Calculated properties

PdNiGe [P4/nmm], (100) surface, 3.6 Å film; DFT (PBEsol) (remark: doubtful); density of states within about 0.2 eV of the Fermi energy 0.391 states/eV per atom
ordered ZrSi₀.₅Ge₀.₅ [Pmn2₁, orthorhombic]; optB88-vdW; density of states within about 0.2 eV of the Fermi energy 0.241 states/eV per atom
CsCl-type NiAl(110) surface, 16.4 Å film; DFT (PBEsol); density of states within about 0.2 eV of the Fermi energy 0.495 states/eV per atom
BaSrRuO₄(100) surface [I4mm, tetragonal], 7.8 Å film; PW91; density of states within about 0.2 eV of the Fermi energy 0.649 states/eV per atom
Hf₂SSe₂Te [Pm, monoclinic]; PBE+rVV10L (remark: doubtful); density of states within about 0.2 eV of the Fermi energy 0.101 states/eV per atom
rock-salt HfC [Fm-3m], (001) surface, 7.0 Å film; WC+SOC; density of states within about 0.2 eV of the Fermi energy 0.189 states/eV per atom
Heusler Ni₂MnSn(110) surface [Fm3̄m, cubic], 6.3 Å film; DFT (PBEsol); density of states within about 0.2 eV of the Fermi energy 0.619 states/eV per atom; spin polarisation of the electronic states near the Fermi level -12.12 %; largest local spin magnetic moment μ_spin 3.769 Bohr magnetons
B1 GeC; DFT (PBEsol); density of states within about 0.2 eV of the Fermi energy 0.415 states/eV per atom; Fermi velocity averaged over the Fermi surface 6.953 10⁵ m/s